Computed values

bare Mo(110) surface, surface Mo atom (bonded to H and 10 Mo; level with the adsorbate-free surface's top heavy atom; one of 4 alike) beside the adsorbed product of the step H2 → H* + H* (H2 dissociates at a bond to H), surface coverage 0.89 nm⁻²; r²SCAN on r²SCAN+rVV10 geometries (remark: the product may have lower forms); Bader charge of Mo (ground state) 0.08 e; Bader charge of Mo (with the core hole, counting its charge) -0.35 e